- Al2GaPAs2 (Imm2), +4.5% shear strain between [100] and [001]: r²SCAN+D4 (remark: doubtful: the differences between the cells may be largely numerical noise or rounding) conduction-band effective mass 0.33 m0
- monoclinic Co2BiAsS2 (P21), lattice fixed to that of Ir2BiAsS2: r2SCAN meta-GGA (remark: doubtful) conduction-band effective mass 1.95 m0
- tetragonal KIn3Sb2Te2 (P-4m2): SCAN+rVV10 (remark: doubtful: the gap is so narrow that the bands may be inverted) conduction-band effective mass 0.05 m0
- trigonal Li2TeF6 (P-31m), ordered, space group P-31m, 33% unlike pairs: r2SCAN meta-GGA conduction-band effective mass 3.15 m0
- C6H4Br2O2S (Pc), +2% biaxial strain in the (001) plane: r²SCAN+D3(BJ)-ATM conduction-band effective mass 0.99 m0
- tetragonal BaCu2O2 (I41/amd), -1% uniaxial deformation along [100]: r2SCAN meta-GGA conduction-band effective mass 0.37 m0
- monoclinic Hg2Mg4S2Te3Se (Cm): DFT (PBEsol) (remark: doubtful: the gap is so narrow that the bands may be inverted) conduction-band effective mass 0.06 m0
- tetragonal SrSc2HfO6 (P4/mmm): r2SCAN meta-GGA conduction-band effective mass 0.69 m0
- CH3F2NOS (P-1), at 0.5 GPa: HSE06+D3 conduction-band effective mass 0.95 m0
- NaLi2YP2 (P-3m1): HSE06 hybrid DFT conduction-band effective mass 0.44 m0
- orthorhombic HfO2 (Pmn21), under +1.12% shear between [100] and [010]: MVS (remark: doubtful) conduction-band effective mass 1.11 m0
- NaLiPb2Cl6 (R3), on the lattice of NaLiSn2Cl6: HSE06 hybrid DFT conduction-band effective mass 1.31 m0